Simulation summary

LDA run on monolayer of Al2SSe2 adopting the α-In2Se3 structure, layer sequence Se–Al–S–Al–Se from top to bottom, in a form with sixfold metals and the middle anion centred (AbCaB), on its own relaxed lattice (remark: not checked against measurements) finished: ΔE_tot w.r.t. the polar polymorph = 195.02 meV per 5-atom cell
HSE06 on r²SCAN geometries run on amorphous indium gallium oxide with an atomic In:Ga ratio of 2:1, Ga atom (neighbours O at 1.81, 1.87, 1.88 and 1.94 Å; nearest metal Ga at 2.89 Å; 2.6 Å from the defect) at an O vacancy (charge +2; the missing O was bonded to 2 In and 1 Ga; nearest metals Ga at 2.6 Å, In at 2.6 Å, In at 2.8 Å, In at 3.2 Å and In at 3.4 Å) (remark: such values missed their lab check; a learned potential made the glass; includes a lasting rearrangement of the glass) finished: nuclear quadrupole coupling constant C_Q of ⁷¹Ga = 34.2 MHz, electric field gradient asymmetry parameter = 0.29
HSE06 run on zincblende Si0.5Ge0.5, Hg_Si defect, an ordered alloy, charge 0, spin 1, about C3v symmetry, nucleus: Si with 4 Ge at 2.39 to 2.41 Å, 2.39 Å from the atom with the most spin, mean of 6 alike (remark: the ground state is unsure; the isotropic part lacks core polarization) finished: ²⁹Si Fermi contact term = -1.28 MHz, axial spin-dipolar term b of the ²⁹Si A-tensor (A∥ = a_iso + 2b) = -2.04 MHz
r²SCAN run on wurtzite GaN in P63mc, Zn on Ga's site next to a vacancy of Ga, net spin 1 μB at charge +1 and 0 μB at charge 0 (remark: the same atoms are lower as another defect; from an extrapolated curve; such barriers missed their lab check, and real ones can be far lower) finished: ΔEb for hole capture, q = 0 (classical, from potential energy curves along the configuration coordinate) = 0.06 eV
r²SCAN run on amorphous phase of In-Ga-Zn-O with 1:4:1 cation stoichiometry, O atom (bonded to 1 In, 1 Ga and 2 Zn; 3.43 Å from the defect) at an O vacancy holding one H (charge +1; as H on metal; the missing O was bonded to 2 Ga; nearest metals Ga at 1.8 Å, Ga at 2.4 Å, Zn at 2.7 Å, Ga at 2.9 Å and Zn at 3.0 Å) (remark: not checked against measurements; a learned potential made the glass; without the cell's charged background, about 0.2 eV higher per unit of positive charge; with the core hole its sign may differ) finished: initial-state contribution to the O 1s binding energy shift from the average over O atoms in the defect-free film = -0.31 eV, O 1s binding energy shift in the initial-state approximation, relative to the same atom without the defect = 0.17 eV
HSE06 run on O vacancy with extra SH, near the a-Al2O3/a-InGaZnO4 interface, 0.2 Å into the amorphous InGaZnO4 from interface 1 (remark: one site in one model; the passivant doesn't stay bonded at the defect; its depth differs with its charge) finished: largest atomic Hirshfeld spin population, on S, charge state +4 = 0.58 Bohr magnetons
r²SCAN+rVV10 run on a single Co adatom on Ta(110) with Ru in a quarter of its top layer (remark: this method missed its lab check on metal adatoms; the added element's arrangement is assumed) finished: adatom adsorption energy, E_ads = E(slab+atom) − E(slab) − E(atom) = -4.461 eV
rev-vdW-DF2 run on β-Si3N4(0001) (NH2: 6.0 nm⁻², NH: 6.0 nm⁻²), band of the symmetric Si-N stretch of N bonded to Hf and two Si (one mode per cell) at the reacting site before the step N-H* + N-Hf(NH2)3* → (N)2Hf(NH2)2* + NH3 (earlier: HfCl4 binds at N-H and loses Cl as HCl, then NH3 replaces the grafted group's Cl with NH2, releasing HCl (three times)), 1.5 nm² cell finished: average length of the stretching bonds = 1.705 Å